{"compound": "BiSc2LiO6", "space_group": "R3, no. 146", "method": "BEEF-vdW", "volume [Å3/atom]": 12.4}